Simulation summary

reaction AlCpCl* → Al(Cp)* + Cl* on Al-terminated D023-ZrAl3(110) by harmonic transition-state theory on optB88-vdW//rev-vdW-DF2 (remark: the same calculation in rev-vdW-DF2 missed its lab check on barriers) → log10 of the forward rate constant in s⁻¹ (200 °C) 11.3, log10 of the forward rate constant in s⁻¹ (300 °C) 11.6, log10 of the forward rate constant in s⁻¹ (400 °C) 11.8, log10 of the backward rate constant in s⁻¹ (300 °C, per site at unit coverages) 11.5
interstitial Co in amorphous ZrO$_{2}$, charge +1, Fermi level at mid-gap, mean over cells' lowest sites by r2SCAN+rVV10 on r2SCAN geometries (remark: not checked against measurements; a learned potential made the glass) → solution energy (against bulk Co) 0.18 eV, solution energy (against a free Co atom) -4.71 eV
(101)-oriented alpha-cristobalite SiO$_{2}$ with 4.9 Q3 Si-OH surface sites per nm², gain peak (mostly the umbrella of CH3 bonded to C) in the infrared difference spectrum (after less before, reacting groups only, field normal to the surface, 20 cm-1 line width) of the step O-SiMe3* + [AlMe2(OiPr)]2 → O-Al2Me3(OiPr)2* + SiMe4 (earlier: SiMe3(NMe2) binds at O-H and loses NMe2 as HNMe2), 1.6 nm² cell by r2SCAN+rVV10 (remark: such values missed their lab check in r2SCAN+rVV10; the product may have lower forms) → harmonic wavenumber 1390 cm-1
reaction MoH2(EtCp)2* → MoH2(cyclo[C(CHCH3)CHCHCHCH])(EtCp)* + H* on Mo(110) precovered with 1.7 (EtCp) per nm², 1.75 nm² cell by r2SCAN+rVV10//rev-vdW-DF2 (remark: the same calculation in rev-vdW-DF2 missed its lab check on clean surfaces' barriers; an adsorbate's ring lies on the surface, and has nearly left its metal) → activation barrier from the adsorbed reactant 0.78 eV
I-covered TiN(100) at a coverage of 11.2 I atoms/nm², starting from the clean surface, 0.71 nm² cell by RPBE//r2SCAN+rVV10 (remark: a rebuilt layer, which a real surface needn't reach) → work function 5.39 eV, change in work function from the unmodified surface 2.76 eV
amorphous HfO$_{2}$ with 6.7 F atoms/nm², C atom (bonded to 2 H, C and Al; C-C 1.54 Å, C-Al 1.96 Å) of intact adsorbed AlEt3, coverage 0.84 per nm² by r2SCAN ΔSCF on r2SCAN+rVV10 geometries (remark: its lab check passed, but had no case like this; one small patch, and a learned potential made the glass; the surface is metastable, as it has a lower form) → core-level C 1s binding energy (from the vacuum level of the adsorbate-free surface, calibrated to one measured line) 288.47 eV
reaction Cu(CH3)* + H* → Cu* + CH4* on Al/Cu-terminated θ-CuAl2(101) by rev-vdW-DF2 (remark: this method puts whole depositions too far uphill) → reaction energy (each species adsorbed separately) -0.40 eV
Co at the Σ7 (111) twist grain boundary in fcc Cu, substituting for Cu, 0.86 solute atoms per nm² by LDA (remark: the solute's site lies off the boundary plane; the solute changed the boundary's structure) → magnetic moment of the Co solute 1.05 μB